Simulation summary

[HSE06] SrAu6Si [R-3m], (10-10) surface, 7.7 Å film: work function = 4.19 eV
[OFR2] cubic MoNi₅ [No. 216], W at the Mo position, 1 in 4: density of states within about 0.4 eV of the Fermi level = 0.963 states/eV per atom
[BEEF-vdW] tetragonal Ag₂CuSnTe₄(100) slab [No. 121], 15.3 Å film (remark: doubtful: it includes the strain energy of another functional's geometry): surface energy = 0.38 J/m²
[r2SCAN] La3Ag4Sn2Ge2 [C2/m]: formation energy = -0.66 eV per atom